Q: What does B2GP-PLYP-D3(BJ)//ωB97X-D3(BJ) give for gaseous Zn(Me-amd)2 (name: bis(N,N'-dimethylacetamidinato)zinc) (remark: not checked against measurements; the ion is at best metastable)?
A: The EA_ad (rearranged anion structure) is -0.44 eV and the anion vertical detachment energy (after anion rearrangement) is 1.28 eV.

Q: What does r2SCAN-D4//ωB97X-D3(BJ) give for gaseous Mo(CO)5(PMe3) (name: pentacarbonyl(trimethylphosphine)molybdenum) (remark: not checked against measurements; more diffuse functions might bind the anion more; the ion is at best metastable; a dipole-bound anion wouldn't show in this basis)?
A: The adiabatic electron affinity (AEA) is 0.45 eV.

Task: estimate the r2SCAN-D4//ωB97X-D3(BJ) result for gaseous Ge(NHMe)(NEtMe) (name: (ethylmethylamido)(methylamido)germanium) (remark: not checked against measurements; the ion is at best metastable).
Answer: adiabatic electron affinity (AEA) -0.04 eV and vertical detachment energy of the anion 0.47 eV

Q: What does ωB97M-V//ωB97X-D3(BJ) give for gaseous Cu(acac)(OH2) (name: (acetylacetonato)(aqua)copper) (remark: not checked against measurements)?
A: The adiabatic electron affinity for forming the anion as weakly bound fragments is 0.10 eV and the anion VDE (anion is a weakly bound complex of fragments) is 1.13 eV.

Q: What does B2GP-PLYP-D3(BJ)//ωB97X-D3(BJ) give for gaseous BiF2 (name: bismuth difluoride) (remark: not checked against measurements; a ground state's spin is unsure)?
A: The adiabatic electron affinity (AEA) is 1.76 eV and the vertical detachment energy of the anion is 2.82 eV.

Q: What does ωB97M-V//ωB97X-D3(BJ) give for gaseous IrMeCl (name: chloro(methyl)iridium) (remark: not checked against measurements; unsure, as CCSD(T) disagrees; includes a large, rough spin-orbit shift; a ground state's spin is unsure)?
A: The EA_ad (rearranged anion structure) is 2.24 eV.

Q: What does PBE0-D3(BJ)//ωB97X-D3(BJ) give for gaseous Te2 (name: ditellurium) (remark: this method's mean absolute error is over its lab check's limit)?
A: The adiabatic electron affinity (AEA) is 2.12 eV.

Task: estimate the PBE0-D3(BJ)//ωB97X-D3(BJ) result for gaseous IrH(PF3) (name: hydrido(trifluorophosphine)iridium) (remark: not checked against measurements; includes a large, rough spin-orbit shift).
Answer: adiabatic electron affinity (AEA) 2.20 eV

Q: What does ωB97M-V//ωB97X-D3(BJ) give for gaseous MoMeF (name: fluoro(methyl)molybdenum) (remark: not checked against measurements; a ground state's spin is unsure)?
A: The adiabatic electron affinity (AEA) is 0.93 eV and the vertical detachment energy of the anion is 1.86 eV.

Q: What does r2SCAN-D4//ωB97X-D3(BJ) give for gaseous ZnCl(dmp) (name: chloro(3-dimethylaminopropyl)zinc) (remark: not checked against measurements; the ion is at best metastable; a dipole-bound anion wouldn't show in this basis)?
A: The adiabatic electron affinity (AEA) is -0.12 eV.

Task: estimate the ωB97M-V//ωB97X-D3(BJ) result for gaseous SOF2 (name: thionyl fluoride).
Answer: adiabatic electron affinity (AEA) 1.11 eV

Task: estimate the r2SCAN-D4//ωB97X-D3(BJ) result for gaseous Cr(CO)5 (name: pentacarbonylchromium) (remark: not checked against measurements).
Answer: adiabatic electron affinity (AEA) 2.42 eV and vertical detachment energy of the anion 2.58 eV

Q: What does ωB97M-V//ωB97X-D3(BJ) give for gaseous Al(vinyl) (name: vinylaluminium) (remark: not checked against measurements; more diffuse functions might bind the anion more; the ion is at best metastable)?
A: The adiabatic electron affinity (AEA) is -0.01 eV and the vertical detachment energy of the anion is 0.02 eV.

Q: What does ωB97M-V//ωB97X-D3(BJ) give for gaseous CoCp (name: (cyclopentadienyl)cobalt) (remark: not checked against measurements; a structure keeps a stray imaginary mode)?
A: The adiabatic electron affinity (AEA) is 0.65 eV and the vertical detachment energy of the anion is 0.64 eV.

Task: estimate the CCSD(T)//ωB97X-D3(BJ) result for gaseous OAc (name: the neutral radical of the acetato ligand).
Answer: adiabatic electron affinity (AEA) 3.25 eV

Q: What does ωB97M-V//ωB97X-D3(BJ) give for gaseous Cr(acac)2 (name: bis(acetylacetonato)chromium) (remark: not checked against measurements; spin-contaminated)?
A: The adiabatic electron affinity (AEA) is 0.09 eV and the vertical detachment energy of the anion is 0.36 eV.

Task: estimate the CCSD(T)//ωB97X-D3(BJ) result for gaseous TeCl2 (name: tellurium dichloride).
Answer: adiabatic electron affinity (AEA) 2.62 eV

Q: What does r2SCAN-D4//ωB97X-D3(BJ) give for gaseous SiF(NH2) (name: amidofluorosilicon) (remark: not checked against measurements; the ion is at best metastable)?
A: The adiabatic electron affinity (AEA) is -0.14 eV and the vertical detachment energy of the anion is 0.69 eV.

Q: What does PBE0-D3(BJ)//ωB97X-D3(BJ) give for gaseous Mn(MeCp)(CO)3 (name: tricarbonyl(methylcyclopentadienyl)manganese) (remark: not checked against measurements; the double hybrid and the other functionals disagree; a structure keeps a stray imaginary mode; the ion is at best metastable; a dipole-bound anion wouldn't show in this basis)?
A: The adiabatic electron affinity (AEA) is 0.09 eV.

Task: estimate the ωB97M-V//ωB97X-D3(BJ) result for gaseous SnH2(OSiMe3) (name: dihydrido(trimethylsiloxo)tin) (remark: not checked against measurements).
Answer: adiabatic electron affinity (AEA) 2.35 eV

Task: estimate the CCSD(T)//ωB97X-D3(BJ) result for gaseous CrO3 (name: chromium trioxide) (remark: not checked against measurements; a large triples correction; spin-contaminated).
Answer: adiabatic electron affinity (AEA) 3.56 eV and vertical detachment energy of the anion 3.54 eV

Task: estimate the ωB97M-V//ωB97X-D3(BJ) result for gaseous C6H3F2 (SMILES Fc1[c]cc(F)cc1) (remark: not checked against measurements).
Answer: adiabatic electron affinity (AEA) 2.05 eV

Task: estimate the PBE0-D3(BJ)//ωB97X-D3(BJ) result for gaseous Cu(acac)(CO) (name: (acetylacetonato)(carbonyl)copper) (remark: not checked against measurements; the ion is at best metastable).
Answer: adiabatic electron affinity (AEA) 0.07 eV and vertical detachment energy of the anion 0.51 eV

Q: What does ωB97M-V//ωB97X-D3(BJ) give for gaseous GaCl(dmae) (name: chloro(2-dimethylaminoethoxo)gallium) (remark: not checked against measurements)?
A: The adiabatic electron affinity (AEA) is 2.03 eV.

Q: What does B2GP-PLYP-D3(BJ)//ωB97X-D3(BJ) give for gaseous C2HF3 (name: trifluoroethylene) (remark: the ion is at best metastable)?
A: The adiabatic electron affinity (AEA) is -0.63 eV.

Q: What does r2SCAN-D4//ωB97X-D3(BJ) give for gaseous GeMe3(NCO) (name: (isocyanato)trimethylgermane) (remark: not checked against measurements; the ion is at best metastable; a dipole-bound anion wouldn't show in this basis)?
A: The adiabatic electron affinity (AEA) is -0.60 eV.

Task: estimate the PBE0-D3(BJ)//ωB97X-D3(BJ) result for gaseous Ir(MeCp)(cod) (name: (1,5-cyclooctadiene)(methylcyclopentadienyl)iridium) (remark: not checked against measurements; the ion is at best metastable).
Answer: adiabatic electron affinity (AEA) -0.72 eV and vertical detachment energy of the anion 0.30 eV

Q: What does r2SCAN-D4//ωB97X-D3(BJ) give for gaseous ZrH2F (name: fluorodihydridozirconium) (remark: not checked against measurements; a ground state's spin is unsure)?
A: The adiabatic electron affinity (AEA) is 0.83 eV and the vertical detachment energy of the anion is 0.96 eV.

Task: estimate the r2SCAN-D4//ωB97X-D3(BJ) result for gaseous Rh(EtCp)2 (name: bis(ethylcyclopentadienyl)rhodium) (remark: not checked against measurements; a ground state's spin is unsure).
Answer: adiabatic electron affinity (AEA) 0.23 eV and vertical detachment energy of the anion 0.84 eV

Q: What does r2SCAN-D4//ωB97X-D3(BJ) give for gaseous LuI (name: lutetium monoiodide) (remark: not checked against measurements; includes a large, rough spin-orbit shift; more diffuse functions might bind the anion more)?
A: The adiabatic electron affinity (AEA) is 0.70 eV.

Q: What does PBE0-D3(BJ)//ωB97X-D3(BJ) give for gaseous SF4Cl (name: chlorotetrafluorosulfur) (remark: this method's mean absolute error is over its lab check's limit)?
A: The adiabatic electron affinity (AEA) is 4.17 eV.

Q: What does CCSD(T)//ωB97X-D3(BJ) give for gaseous Co(SiH3) (name: (silyl)cobalt) (remark: not checked against measurements; a ground state's spin is unsure)?
A: The adiabatic electron affinity (AEA) is 0.81 eV and the vertical detachment energy of the anion is 1.05 eV.